{"compound": "corundum (Al₂O₃)", "system": "complex formed by Si replacing Al and an Al-site vacancy, charge -2", "method": "DFT-r2SCAN", "q_Bader(Al) for one atom 5.5 Å from the defect center [e]": 2.52, "q_Bader(Al) for one atom 5.9 Å from the defect center [e]": 2.50}